Simulation summary

vacant O site in amorphous In–Ga–Zn oxide (In:Ga:Zn = 3:2:1)
functional: HSE06 (relaxed in HSE06)
remark: a learned potential made the glass; not checked against measurements
standard deviation over samples of the long-range migration barrier from the deepest site, charge +2: 0.21 eV

a-In-Sn-Zn-O (In:Sn:Zn = 1:1:1) containing an H_i defect
functional: DFT-r2SCAN
remark: a learned potential made the glass; the activation energy is too high, to judge by measurements on In-Ga-Zn oxides
standard deviation over samples of the long-range migration barrier from the deepest site, charge +1: 0.19 eV

interstitial H in non-crystalline In-Zn oxide of metal ratio In:Zn = 1:3
functional: DFT-HSE06
remark: a learned potential made the glass; the activation energy is too high, to judge by measurements
standard deviation over samples of the long-range migration barrier from the deepest site, charge +1: 0.18 eV